Calculated properties

Compound & Symmetry & Case & Functional & Remark & Result \\
\hline
orthorhombic antipolar polymorph of Hf0.5Zr0.5O2 with Pbca symmetry & - & epitaxially strained to the (001) plane of the polar phase at -2% biaxial strain, in its own lowest-energy orientation, single Hf16Zr16O64 SQS & HSE06 on r2SCAN+rVV10 geometries & not checked against measurements & HOMO energy relative to the polar Pca2_1 film, anion-aligned -0.15 eV; conduction band edge relative to that of the polar Pca21 film, with levels aligned at the anions -0.25 eV \\
Σ3 (441)/(225)[1-10] asymmetric tilt GB in RhAl with the CsCl structure & - & - & r2SCAN + Landauer transport & this method missed its lab check on pure metals' clean boundaries; may not be converged & RA product 4.01 fΩ m²; 1 − T̄ for electrons incident from the (441) grain (T̄ = mean transmission probability) 62.4 %; 1 − T̄ for electrons incident from the (225) grain (T̄ = mean transmission probability) 63.6 %; specific Landauer conductance (per unit area) 0.1573 ×10¹⁵ S/m² \\
amorphous HfO2 with 6.7 OH per nm² & - & O atom (in CH2O; bonded to C, and to 2 Hf of the surface) of reacted HCHO (turned into CH3O2 (with OH from the slab, on Hf)), coverage 0.84 per nm² & HSE06 ΔSCF on r2SCAN+rVV10 geometries & its lab check passed, but had no case like this; one small patch, and a learned potential made the glass; other products may be lower & O 1s binding energy (referenced to the vacuum level of the adsorbate-free surface, calibrated to one measured line) 535.74 eV; ΔEB(O 1s) relative to the substrate line 1.39 eV \\
gaseous SiF2⁺ & - & doublet, cation of: silicon difluoride & ωB97X-D3(BJ) & - & net Hirshfeld charge on the Si atom 1.11 e; Hirshfeld net atomic charge on each fluorine -0.05 e; Hirshfeld atomic spin population of silicon 0.81; Hirshfeld spin on each F 0.10 \\
the reaction CH2C* → CH2* + C* on Si-terminated tetragonal MoSi2(112) & - & - & RPBE//rev-vdW-DF2 & not checked against measurements; the surface itself rearranges & reaction energy with each species adsorbed separately 0.80 eV \\
removal of one neutral fluorine atom from gaseous TaF3⁻ to leave TaF2⁻ & - & - & ωB97M-V//ωB97X-D3(BJ) & not checked against measurements; a ground state's spin is unsure & ΔE_diss(0 K) 5.88 eV \\
low-density non-crystalline InGaZnO4 (mass density 5.24 g/cm³) & - & In atom (bonded to 4 O; 3.73 Å from the defect) at an O vacancy holding one H (charge -1; as H on metal; the missing O was bonded to 2 In and 1 Zn; nearest metals In at 1.6 Å, In at 1.8 Å, Zn at 2.2 Å, Zn at 2.6 Å and In at 3.4 Å) & HSE06 on r2SCAN geometries & such values missed their lab check, which had only other elements; a learned potential made the glass; metals trap two of the electrons, and in HSE06 such forms are almost never as stable as charge +1 & ¹¹⁵In quadrupolar coupling constant C_Q 282 MHz \\
reaction Ru(tmm)* → Ru* + tmm* on Ru(10-15) & - & tmm: trimethylenemethane & RPBE//rev-vdW-DF2 & the saddle is mainly another motion than the bond's breaking & ETS − EIS, with the adsorbed reactant as initial state 0.49 eV \\
hydroxylated anatase TiO2 (001) (4.7 terminal OH nm⁻²) loaded with 6.2 HF nm⁻² & - & surface unit cell of 1.28 nm² & r2SCAN+rVV10 & a rebuilt layer, which a real surface needn't reach & ⟨q_Bader⟩, added F, CN_Ti = 2 -0.74 e; mean F-Ti bond length for added F bonded to 2 Ti 1.983 Å \\
NbCl5 + H → NbCl4 + HCl abstraction transition state in the gas phase & - & doublet reaction channel & ωB97X-D3(BJ) & - & d(Nb–Cl) of the breaking bond 2.33 Å; Nb-Cl Mayer bond order (breaking bond) 1.03; H···Cl separation in the nascent bond 2.02 Å; forming-bond H-Cl Mayer BO 0.14 \\
cluster of 5 Co atoms on the bare RuO2(110) surface & - & no chemical reaction with the support & r2SCAN+rVV10 & this method missed its lab check; the slab's magnetism may be an artefact & energy of the heaped or upright form less the flat-lying form 0.19 eV \\
4-layer stack of InSe in AbbA BccB CbbC BaaB stacking & - & stacking written from the bottom layer up, anion sites capitalized & rev-vdW-DF2 & not checked against measurements & a (fixed at the monolayer value) 4.035 Å; interlayer E_bind (per interface) 15.75 meV Å⁻²; electrostatic potential difference (vacuum above minus vacuum below) -14.0 mV; OOP 2D polarization (positive when pointing up) -0.124 pC/m \\
gas-phase reaction PbEt4 → PbEt3 + Et & - & - & a collision-limit estimate on PBE0-D3(BJ) & not checked against measurements & upper limit of log10 k∞ (k∞ in s⁻¹) at 200 °C -3.2; upper limit of log10 k∞ (k∞ in s⁻¹) at 300 °C 0.8; upper limit of log10 k∞ (k∞ in s⁻¹) at 400 °C 3.6 \\
antipolar orthorhombic (Pbca) ZrO2 with Y on 6.25% of the cation sites and compensating vacancies on 1.56% of the O sites, with the dopants filling adjacent cation planes in turn, normal to the polar phase's b axis & - & stress-free, Zr30Y2O63 cell & r2SCAN+rVV10 & - & smallest pseudocubic lattice constant 5.049 Å; bpc (apc ≤ bpc ≤ cpc) 5.110 Å; long-axis lattice parameter of the pseudocubic cell 5.273 Å \\
4H-carborundum & No. 186 & silicon–carbon divacancy (VSi–VC), 4H polytype, charge 0, spin 1, on the hexagonal site of Si and the quasi-cubic site of C, about Cs symmetry, nucleus: Si with 4 C at 1.83 to 1.91 Å, 1.83 Å from the atom with the most spin, mean of 2 alike, the 2nd highest in isotropic coupling's size of 3 such & r2SCAN on HSE06 geometries & the ground state is unsure & Voronoi atomic spin population ρ 0.001 electrons \\
an isolated pair of neutral P and Sn atoms & - & lowest electronic state found, relative to the separate atoms & scalar-relativistic Hartree-Fock & not checked against measurements & interaction energy at a separation of 0.6 Å 825.4 eV; interaction energy at a separation of 0.7 Å 504.8 eV; interaction energy at a separation of 0.8 Å 305.0 eV; interaction energy at a separation of 0.9 Å 188.6 eV; interaction energy at a separation of 1 Å 121.0 eV; interaction energy at a separation of 1.1 Å 80.11 eV \\